Calculated properties

According to PBEsol, ScCu2 [No. 191] has a mean atomic volume of 15 Å³/atom.
At the AM05 level, Cd4SnS5 [I4/mmm] shows an electronic density of states near the Fermi level (within about 0.2 eV) of 0.124 states/eV per atom.
At the LDA level, Hf2N2S [Immm] (-3.6% uniaxial strain along [010], other dimensions held) shows a total energy per atom referenced to zero strain of 21.48 meV atom⁻¹ and an applied uniaxial stress (σ > 0 for tension) of -12.11 GPa.
According to MN15-L, inverse perovskite La3InO (+1.5% uniaxial strain along [110]) has an electronic density of states near the Fermi level (within about 0.2 eV) of 0.577 states/eV per atom.
At the r2SCAN+D3(BJ) level, AlSCl [P3m1] (+1% uniaxial strain along [1-100]) (remark: without LO-TO splitting) shows a top zone-centre optical mode of 582 cm-1.
According to PET-OMat-S (machine-learned potential), ScPdCuNi3 [No. 160] has a vt (polycrystal) of 2.932 km s⁻¹ and a Debye temperature derived from elastic moduli of 413.5 K.
According to SevenNet-l3i5 (machine-learned potential), FeCoGe4 [No. 65] has a mean atomic volume of 17 Å³/atom.
According to r²SCAN, La3GaO [No. 221] has a bulk modulus of 73 GPa.
According to PET-OMAD-S (machine-learned potential), In5Ga2AsSb6 [No. 160] has a Hill-averaged shear modulus GH of 21.78 GPa, a VRH-averaged elastic modulus E of 56.27 GPa, an elastic stiffness coefficient c11 of 77.47 GPa, an elastic stiffness coefficient c12 of 28.64 GPa, an elastic stiffness coefficient c13 of 27.52 GPa and an elastic stiffness coefficient c33 of 82.97 GPa.
According to PBEsol, ordered CdSe0.6Te0.4 [No. 44] (-1.6% biaxial strain in the (010) plane) has a wavenumber of the lowest-lying optical phonon at the Brillouin zone centre (negative if imaginary) of 29.63 cm-1.
At the PBEsol level, CSi3 [No. 8] shows a mean atomic volume of 14 Å³/atom.
According to r2SCAN+SOC, LaPtGe2Sn [I4mm] has a theoretical energy gap of 0.0 eV.
According to HISS+SOC, ordered InP0.2As0.2Sb0.6 [No. 44] (at 1 GPa) has a theoretical energy gap of 0.6 eV.
At the r²SCAN level, NbMo2 [No. 63] (at 6 GPa) (remark: without LO-TO splitting) shows a top zone-centre optical mode of 275 cm-1.
At the PET-MAD-S 1.6 (machine-learned potential) level, ordered Cd0.5Mg0.5S0.25Te0.75 [No. 38] shows a Hill-averaged shear modulus GH of 13.85 GPa, a VRH-averaged elastic modulus E of 37.33 GPa, a highest Γ-point phonon frequency of the simulation cell of 287.1 cm-1, a Poisson's ratio (Voigt–Reuss–Hill average) of 0.347, a longitudinal sound velocity vl (polycrystalline) of 3.616 km s⁻¹ and a vt (polycrystal) of 1.749 km s⁻¹.
At the DD-RSH-CAM level, CrF6 [No. 148] (at 4 GPa) shows a theoretical energy gap of 5.0 eV.